First-principles data

erbium(0001) with a titanium nitride (100) overlayer | r2SCAN+rVV10 | ideal work of separation (W_sep): 2.62 J/m2 | shortest nearest-neighbour distance across the interface: 2.31 angstrom | interfacial contact potential: -0.51 eV
Ta(110) on CoSi2(111) (fluorite structure) | r2SCAN+rVV10 (remark: this method failed its lab check) | separation work: 4.43 J/m2 | work of adhesion (capped at twice the metal surface energy): 4.43 J/m2 | contact angle θ: 57 °
Sr₂GeSe₄(100) with a magnesium silicide (110) overlayer | r2SCAN+rVV10 | ideal work of separation (W_sep): 0.71 J/m2 | shortest nearest-neighbour distance across the interface: 2.64 angstrom | interfacial dipole: 1.37 eV
HfGeTe₄(010) with a TaNi₂(110) overlayer | r2SCAN+rVV10 (remark: this method failed a lab check: work of separation) | ideal work of separation (W_sep): 1.80 J/m2